Calculated properties

formula  case  theory  remark  infrared intensity (per cell, field normal to the surface) [km/mol]
(101) surface of α-cristobalite SiO₂ with 4.9 Q³ silanols/nm²  band of the bend of OH bonded to Si (mixed with the Si-O stretch of OH bonded to Si; the higher in wavenumber of 2 such; one mode per cell) at the reacting site after the step Hf-O-H* + SiCl4 → Hf-O-SiCl3* + HCl (earlier: HfCl4 binds at O-H and loses Cl as HCl, then H2O replaces the grafted group's Cl with OH, releasing HCl (three times)), A_cell = 1.6 nm²  GGA-PBEsol  not checked against measurements; another conformer than in r2SCAN+rVV10; a dipole slope is far from the other methods'; the product may have lower forms  0.3
clean (111) surface of iridium  band of the rock of GeH3 bonded to Ir (mixed with the bend of IrH bonded to 9 Ir; 2 modes per cell) at the reacting site after the step GeH4 → GeH3* + H*, A_cell = 1.0 nm²  rev-vdW-DF2  not checked against measurements; the product may have lower forms  0.0
dimerized Si(100) slab (2×1 reconstruction, one terminal H per dimer atom)  band of the C-C stretch of CH3 bonded to C (mixed with the N-C stretch of CH2 bonded to C and N; the 3rd highest in wavenumber of 3 such; 2 modes per cell) at the reacting site after the step Si-H* + Hf(NEtMe)4 → Si-Hf(NEtMe)3* + HNEtMe, A_cell = 1.2 nm²  r2SCAN+rVV10  not checked against measurements; the product may have lower forms  4.8
clean (111) surface of rhodium  band of the antisymmetric Co-C stretch of CH bonded to two C and Co (2 modes per cell) at the reacting site after the step CoCp(CO)2 → Co(C5H5)(CO)* + CO*, A_cell = 1.0 nm²  rev-vdW-DF2  not checked against measurements; the product may have lower forms  0.2